tetragonal ZrCuGe [P4/nmm] was studied in r²SCAN+SOC, where its density of states within about 0.2 eV of the Fermi energy equals 0.371 states/eV per atom.
monoclinic bismuth sulfoiodide [C2/m] was studied in r²SCAN+D3(BJ), where its crystal density equals 6.452 g/cm³, its mean nearest-neighbour distance equals 2.814 Å, its unit-cell parameter a equals 12.67 Å, its unit-cell edge length b equals 4.134 Å, its cell parameter along the c axis equals 8.891 Å and its lattice parameter β (conventional cell) equals 125.6 degrees. In the lab, BiSI (paraelectric phase I, Pnma) shows a density of 6.75 g/cm³ (X-ray density).